{"formula": "BiAs3Se6", "sg": "P21/m", "xc": "r2SCAN and r2SCAN+rVV10", "highest longitudinal-optic (LO) polar mode frequency [cm-1]": 259}
{"formula": "chopinite Mg3(PO4)2", "sg": "P2_1/c", "xc": "r²SCAN", "largest phonon frequency in the Brillouin zone [cm-1]": 1187, "highest zone-center longitudinal optical phonon frequency [cm-1]": 1187, "phonon band center [cm-1]": 499, "Debye characteristic temperature from the first moment of the phonon spectrum [K]": 958, "largest frequency gap in the phonon band structure [cm-1]": 226, "zero-point energy [meV per atom]": 92.9}